[RPBE on rescaled r2SCAN geometries] copper (space group Fm-3m, #225), Cl_Cu-O_i pair, 108-atom host supercell (remark: not checked against measurements; only an order of magnitude, with no vibrational entropy): log₁₀ K_eq for the pairing reaction X + Y ⇌ XY at 100 °C (dilute limit, concentrations normalized per host atom) = 6.8, log₁₀ K_eq for the pairing reaction X + Y ⇌ XY at 400 °C (dilute limit, concentrations normalized per host atom) = 4.3